Formula  Space group  System  Functional  Remark  Result
amorphous multicomponent oxide with In, Ga and Zn cations in a mole ratio of 4:1:1  -  Ga atom (bonded to 4 O; to 5 O without the defect; 2.25 Å from the defect) at an O vacancy (charge +2; the missing O was bonded to 3 In and 1 Ga; nearest metals In at 2.2 Å, Ga at 2.2 Å, In at 2.4 Å, In at 2.7 Å and Zn at 3.0 Å)  DFT-r2SCAN  such values missed their lab check; a learned potential made the glass; includes a lasting rearrangement of the glass  C_Q(⁷¹Ga) 29.2 MHz; asymmetry parameter of the nuclear quadrupole interaction 0.32
P21/c-phase Hf0.5Zr0.5O2 with an uncompensated oxygen-vacancy concentration of 1.56% of oxygen sites  -  Hf16Zr16O63 SQS supercell, one configuration, matched to the polar phase's (001) plane at -2% biaxial strain, own lowest-energy orientation  DFT-r2SCAN  not checked against measurements  shortest pseudocubic lattice parameter 4.951 angstrom; intermediate pseudocubic lattice constant 5.158 angstrom; maximum pseudocubic lattice parameter 5.371 angstrom
germanium  -  Mg in an interstitial position, +2 charge state, 1 × 10²⁰ defects per cm³, excluding phonon scattering by free carriers  r²SCAN + T-matrix and Boltzmann transport  this method missed its lab check on dopants that give free carriers  suppression of the phonon thermal conductivity at room temperature 20 %; additional thermal resistivity at room temperature 4.1 m K/kW
C at the asymmetric 31° grain boundary (-5 -3 4)/(-3 2 1) in θ-CuAl2  -  lowest arrangement found, 1.81 solute atoms per nm²  r²SCAN + Landauer transport  this method missed its lab check on pure metals' clean boundaries  increase in resistance-area product over the clean boundary 0.159 fΩ m²; RA product 1.16 fΩ m²; mean probability of electron backscattering into the (-5 -3 4) grain for incidence from that grain 53.0 %; mean probability of electron backscattering into the (-3 2 1) grain for incidence from that grain 51.6 %; conductance per area from the Landauer formula 0.4517 ×10¹⁵ S/m²
titanium trialuminide  I4/mmm  C diffusing interstitially, rate-limiting transition state for 3D diffusion, C with 1 Ti and 3 Al neighbors  DFT-r2SCAN  -  lower C vibrational frequency ħω normal to the jump path in a rigid host lattice 49 meV; higher vibrational energy ħω of C perpendicular to the migration path (host atoms fixed) 111 meV
intermediate (IM) formed from RhCl(CO)2 and SiH2 en route to the insertion product Rh(SiH2Cl)(CO)2 in the gas phase  -  spin singlet, new bonds made and old ones not yet broken, off-path  ωB97X-D3(BJ)  -  ΔS(298 K, 1 bar) relative to separated reactants -157.6 J/(mol K); r(Rh–H) for the extra bond linking the two reactants 1.72 angstrom; Mayer bond order of the extra rhodium–hydrogen bond connecting the two reactant fragments 0.41; Σq_Hirshfeld (atoms of reactant 1) 0.09 e
low-cristobalite SiO2(101) carrying 4.9 surface-bound Cl per nm²  -  reaction aniline → NHPh* + H* (by N-H scission, opening one of the surface's Si-O bonds), supercell area 1.63 nm², p_gas = 10 Pa  transition-state theory on r²SCAN+rVV10  this method missed its lab check on sticking probabilities; with estimated vibrations  log10 of the prefactor of the reaction from the adsorbed state in s⁻¹ at 250 °C 10.9; log10 of the surface reaction rate constant relative to the adsorbed state, k in s⁻¹, T = 250 °C -5.7
titanium disilicide  Cmcm  F in an interstitial position, 1 bar F2 atmosphere, in the absence of compound formation  r²SCAN+rVV10 on rescaled r²SCAN geometries  not checked against measurements  base-10 logarithm of the solid solubility of fluorine at 100 °C in atoms per matrix atom -9.0; base-10 logarithm of the solid solubility of fluorine at 400 °C in atoms per matrix atom -6.9; base-10 logarithm of the solid solubility of fluorine at 800 °C in atoms per matrix atom -5.8
polar orthorhombic ZrO2 (space group 29) with a cation-site Ce fraction of 6.25%  -  (111)-oriented film at +3% epitaxial strain, biaxial, one Zr30Ce2O64 special quasirandom structure, uniform switching in which polar layers become spacers and vice versa  DFT (LDA)  the same calculation in r2SCAN+rVV10 missed its lab check; real films switch at far lower fields  intrinsic E_c from the steepest slope of the path (forward) 3.7 MV/cm; E_c,int from the path's maximum slope, backward direction 3.6 MV/cm
4-atom W nucleus on an Al(111) substrate  -  unreacted on the surface  RPBE  the same calculation in r2SCAN+rVV10 missed its lab check; rests on an intact structure that is metastable against reacting with the surface  energy of the heaped or upright form less the flat-lying form 0.68 eV
CH3C(CH2)CH3 ligand transfer from adsorbed Ti(CH3C(CH2)CH3)Br3 to the Al-terminated γ-TiAl(110) surface to leave adsorbed TiBr3  -  -  harmonic transition-state theory on r²SCAN+rVV10//rev-vdW-DF2  the same calculation in rev-vdW-DF2 missed its lab check on barriers; the energy of spin polarization is rev-vdW-DF2's; the barrier may be far too high, as the path may not begin at the reactant's lowest pose; no saddle, as the path falls straight to the products; the slab's lower magnetic state isn't used  log10 of the rate constant of the forward reaction in s⁻¹ at 200 °C 10.5; log10 of the rate constant of the forward reaction in s⁻¹ at 300 °C 11.2; log10 of the rate constant of the forward reaction in s⁻¹ at 400 °C 11.7; log10 of the reverse rate coefficient in s⁻¹ per surface site at 300 °C, for unit coverages of the reacting species 8.1
MoOI2* → MoOI* + I* on Mo(321)  -  -  optB88-vdW//rev-vdW-DF2  this method puts whole depositions too far uphill; a bond is so stretched that an adsorbate may be little more than its pieces  reaction energy for separately adsorbed reactants and products -0.30 eV
gaseous NOI  -  name: iodooxonitrogen  ωB97X-D3(BJ)  -  harmonic vibrational frequency of mode 1 of 3 (ascending order) 259 cm-1; harmonic vibrational frequency of mode 2 of 3 (ascending order) 545 cm-1; harmonic vibrational frequency of mode 3 of 3 (ascending order) 1896 cm-1
MoFCl3⁻(g) → MoCl3⁻(g) + F(g)  -  -  ωB97M-V//ωB97X-D3(BJ)  not checked against measurements  D(0 K) 4.82 eV
clean α-Al2O3(0001) surface  -  surface Al atom (bonded to 3 O and H; 0.3 Å above the adsorbate-free surface's top heavy atom) beside intact adsorbed SiHMe3, θ = 0.73 nm⁻²  r²SCAN+rVV10  at best metastable, as a reacted form is lower  internuclear distance of the aluminum-oxygen bond 1.71 angstrom; internuclear distance of the aluminum-hydrogen bond 1.79 angstrom
the gas-phase ion-pair formation e⁻ + IrFCl → IrF⁺ + Cl⁻ + e⁻  -  -  B2GP-PLYP-D3(BJ)//ωB97X-D3(BJ)  not checked against measurements  0 K thermochemical limit for the reaction 9.97 eV
process TeI2(g) + e⁻ → TeI(g) + I⁺(g) + 2e⁻  -  -  CCSD(T)//ωB97X-D3(BJ)  not checked against measurements  0 K thermochemical limit for the reaction 11.70 eV
amorphous In-Ga-Zn oxide (In:Ga:Zn = 2:1:1)  -  Zn atom (neighbours O at 1.91, 1.93 and 1.99 Å; H at 1.66 Å; nearest metal Zn at 2.74 Å; 1.66 Å from the defect) at an O vacancy holding one H (charge -1; as H on metal; the missing O was bonded to 2 In and 2 Zn; nearest metals Zn at 1.5 Å, Zn at 2.1 Å, In at 2.5 Å, In at 2.5 Å and In at 2.9 Å)  HSE06 ΔSCF on r²SCAN geometries  not checked against measurements; a learned potential made the glass; it may ionize in a larger cell; metals trap two of the electrons, and in HSE06 such forms are almost never as stable as charge +1; includes a lasting rearrangement of the glass; without the cell's charged background, about 0.2 eV higher per unit of positive charge  Zn 2p chemical shift in binding energy, referenced to the average of all Zn sites in the defect-free film -0.13 eV
the gas-phase reaction Al(N(CH3)2)(C2H5)2 → AlH(N(CH3)2)(C2H5) + C2H4  -  -  r²SCAN-D4//PBE0-D3(BJ)  the same calculation in ωB97M-V missed its lab check  molar reaction enthalpy at 298 K 122.8 kJ/mol
native copper oxide modeled as Cu2O(100) with 5.6 bridging OH nm⁻²  -  reaction C2H3O2* + H2O → AcOH + OH* at a full inhibitor layer of acetic acid (bound by AcOH + OH* → C2H3O2* + H2O; 5.6 per nm²), slab cell with a surface area of 1.43 nm²  HSE06-D3(BJ)//r²SCAN+rVV10  r2SCAN+rVV10 missed its lab check on layers' densities and losses; the reference surface relaxed to a lower form; the top comes before the co-reactant splits  E_a from the adsorbed state 0.72 eV; transition-state level, with the zero of energy at the separated reactants 0.44 eV
process WFCl2(g) + e⁻ → WCl2(g) + F⁺(g) + 2e⁻  -  -  r²SCAN-D4//ωB97X-D3(BJ)  not checked against measurements; a ground state's spin is unsure  0 K thermochemical limit for the reaction 23.33 eV
amorphous multicomponent oxide with In, Ga and Zn cations in a mole ratio of 5:1:6  -  In atom (bonded to 6 O; 3.09 Å from the defect) at interstitial H (charge +1; as a hydroxyl; nearest metals Zn at 2.5 Å, In at 2.5 Å, Ga at 2.6 Å, Zn at 2.7 Å and Zn at 3.0 Å)  HSE06 on r²SCAN geometries  such values missed their lab check, which had only other elements; a learned potential made the glass; includes a lasting rearrangement of the glass  indium-115 quadrupolar coupling C_Q 225 MHz
unsupported (-101) nanosheet comprising 8 cationic layers of m-Hf0.5Zr0.5O2 (P21/c)  -  cations ordered in alternating Hf and Zr planes, 1 NH3 per surface, in-plane cell area 35 Å²  r²SCAN+rVV10  not checked against measurements  σ_surf along the 5.21 Å cell vector (tension-positive convention) -1.56 N/m; surface stress component perpendicular to the 5.21 Å axis (positive in tension) 4.63 N/m; absolute shear surface stress along the 5.21 Å lattice vector 0.01 N/m
CuAu-I ordered In0.5Ga0.5As  -  vacant Ga site neighboring H in an interstitial position, ordered alloy, ground-state structure in each charge state  DD-r²SCAN  not checked against measurements  lowest of the three principal elastic dipole components, charge -1, Fermi level pinned to the VBM (positive = lattice dilation) -4.2 eV; elastic dipole tensor, middle principal component, q = -1, E_F at VBM, positive if the defect expands the lattice -0.6 eV; most positive principal value of the elastic dipole tensor for charge state -1, Fermi level pinned at the VBM (positive for an expansive defect) -0.5 eV